Simulation summary

According to DFT-PBE, W₂MoSi₅Ge in #1 has an average bond length from Ge to its 10 closest atoms of 2.663 angstrom.

According to DFT-r2SCAN, Mo₃Al₃Si₂Ge in #5 has an average bond length from Ge to its 10 closest atoms of 2.695 angstrom and an average bond length from Si to its 10 closest atoms of 2.682 angstrom.